Simulation summary

silver tetracyanoborate (AgBC4N4) [P-43m] by PET-OMAD-S (machine-learned potential) → polycrystalline longitudinal sound velocity 4.753 km s⁻¹, S-wave velocity of the polycrystalline material 1.102 km s⁻¹, Debye temperature from elastic constants 141.8 K
MgCu2TiS4 [I-4] by DFT-LDA → E_f -1.00 eV/atom
Sr4Bi3SbO14 [C2/m] by GGA-PBEsol → calculated direct gap Eg,dir 0.624 eV
SnMoS4 [Pmma], +1.6% isotropic strain within the (010) plane by optB88-vdW → density of states within about 0.4 eV of the Fermi energy 0.371 states/eV per atom
C28H26N4S4 [P-1], at 1.5 GPa by HSE06+D3(BJ) → calculated Eg 1.19 eV
ordered Ta2.75Nb0.25Cr [Pm-3m], -2% uniaxial strain parallel to [111] by GGA-PBEsol → cell volume per atom 16.0 Å³/atom
C10H8N6 [P21/c], +2.25% shear strain between [100] and [010] by SCAN0 → calculated direct gap Eg,dir 5.214 eV
ordered Hg0.5Zn0.5Se [Cm], +1.5% strain along [11-20], no Poisson relaxation by HSE → calculated Eg 0.69 eV